Simulation summary

compound & symmetry & method & ρ_calc [g/cm³] & energy above the lowest-energy combination of other phases [meV/atom] & cohesion energy [eV/atom] \\
\hline
Sr2LuBiO6 & P21/c & r²SCAN & 7.50 & -55 & 5.40 \\